Calculated properties

According to rev-vdW-DF2, EtCp + O → cyclo[C(CHCH3)CHCHCHCH] + OH (all species adsorbed on Rh(111)) (remark: this method missed its lab check; the barrier may be too low, as DFT didn't follow the whole path) has an activation barrier from the separately adsorbed reactants of 1.08 eV.

At the HSE06 on r²SCAN geometries level, an O atom (bonded to 1 In and 3 Zn; 3.07 Å from the defect) at an O vacancy holding two H (charge 0; as two H on metals; the missing O was bonded to 2 In and 1 Zn; nearest metals In at 2.0 Å, Zn at 2.1 Å, In at 2.1 Å, Zn at 3.6 Å and Zn at 3.6 Å) in a-InGaZnO4 at a low density of 5.53 g/cm³ (remark: such values missed their lab check; a learned potential made the glass; the sign means little, as η is near 1) shows a quadrupole coupling C_Q of ¹⁷O of -3.27 MHz.

According to rev-vdW-DF2 on r²SCAN+rVV10 geometries, the reaction Si-O + H2O → Si-OH + H-O of one molecule with one Si-O bond in HfSiO4 (amorphous) (at one 1.65 Å bond picked for a low transition state, with the attacked Si bonded to 4 O, and the leaving O to 1 Si and 2 Hf at angles of 102° and 127° to the bond) (remark: barely checked against measurements; a learned potential made the glass; other bonds change too; probably about 0.2 eV too low, to judge by coupled cluster on molecules; the search is unsure in glasses with a metal; the highest of 2 saddles; the attacked bond doesn't fully break; a higher saddle may lie on the way) has a transition-state energy (relative to the free gas and the empty glass) of -0.20 eV.

According to r²SCAN, monoclinic (P21/c) Hf0.5Zr0.5O2 with Nb on 12.5% of the cation sites and compensating vacancies on 3.12% of the cation sites (stress-free, one quasi-random Zr14Hf13Nb4O64 cell) (remark: not checked against measurements) has a shortest edge of the pseudocubic cell of 5.115 Å, a middle edge of the pseudocubic cell of 5.193 Å and a longest edge of the pseudocubic cell of 5.293 Å.

According to r²SCAN, an O atom (neighbours Ga at 2.03 Å (which has 5 O), In at 2.03 Å (4 O), In at 2.27 Å (5 O), In at 2.28 Å (5 O); 2.56 Å from the defect) at an O vacancy holding one H (charge +1; as H on metal; the missing O was bonded to 4 In; nearest metals In at 2.0 Å, In at 2.3 Å, In at 2.5 Å, In at 2.7 Å and In at 3.6 Å) in amorphous In-Ga-Zn oxide (In:Ga:Zn = 2:1:1) (remark: not checked against measurements; a learned potential made the glass; without the cell's charged background, about 0.2 eV higher per unit of positive charge; with the core hole its sign may differ) has an initial-state O 1s binding-energy shift (relative to its element's mean in the defect-free film) of 0.65 eV and an initial-state O 1s binding-energy shift (relative to the same atom without the defect) of 0.57 eV.

According to ωB97X-D3(BJ), gaseous NbOBr (name: bromooxoniobium) has a zero-point energy of 0.092 eV.

According to r²SCAN ΔSCF on r²SCAN+rVV10 geometries, a surface Co atom (bonded to 9 Co, and to O of the adsorbate; 0.1 Å above the adsorbate-free surface's top heavy atom; one of 2 alike) beside intact adsorbed acetylacetone (enol) on bare Co(0001) surface (coverage 1.19 per nm²) (remark: its lab check passed, but had no case like this; about the mean of a spin-split line) has a core-level Co 2p3/2 binding-energy shift (relative to the substrate's own line) of -0.12 eV, an initial-state part of the Co 2p3/2 shift (relative to the substrate's own line) of -0.15 eV and a final-state (screening) part of the Co 2p3/2 shift (relative to the substrate's own line) of 0.03 eV.

According to rev-vdW-DF2, the reaction CH2NH2* → CH2NH* + H* on Si-terminated HfSi(210) (axes b < c < a) (remark: this method missed its lab check) has an activation barrier from the adsorbed reactant of 1.04 eV.